We ran r²SCAN+SOC on ordered Sn₀.₄Si₀.₆ (space group Imm2) and found that its density of states within about 0.2 eV of the Fermi energy is 0.045 states/eV per atom.